Fe3W (space group Pm-3m, No. 221), (111) facet, 6.2-Å-thick slab
functional: PBEsol
E_surf: 3.12 J/m2